First-principles data

r2SCAN meta-GGA gives MgCo2IrC (No. 123) an interband part of Im ε(ω) at a photon energy of 3 eV of 11 and an interband part of Im ε(ω) at a photon energy of 5 eV of 8.1.
r2SCAN meta-GGA gives NbMo2Ge6 (No. 21) an interband part of Im ε(ω) at a photon energy of 3 eV of 24 and an interband part of Im ε(ω) at a photon energy of 5 eV of 19.
r2SCAN meta-GGA predicts that LaYRu2Si4 (No. 6) has an interband part of Im ε(ω) at a photon energy of 0.5 eV of 41, an interband part of Im ε(ω) at a photon energy of 0.75 eV of 31, an interband part of Im ε(ω) at a photon energy of 1 eV of 17, an interband part of Im ε(ω) at a photon energy of 1.25 eV of 17, an interband part of Im ε(ω) at a photon energy of 1.5 eV of 17 and an interband part of Im ε(ω) at a photon energy of 2 eV of 14.
r2SCAN meta-GGA predicts that La3RuPt2 (No. 123) has an interband part of Im ε(ω) at a photon energy of 0.5 eV of 53, an interband part of Im ε(ω) at a photon energy of 0.75 eV of 37, an interband part of Im ε(ω) at a photon energy of 1 eV of 28, an interband part of Im ε(ω) at a photon energy of 1.25 eV of 24, an interband part of Im ε(ω) at a photon energy of 1.5 eV of 21 and an interband part of Im ε(ω) at a photon energy of 2 eV of 23.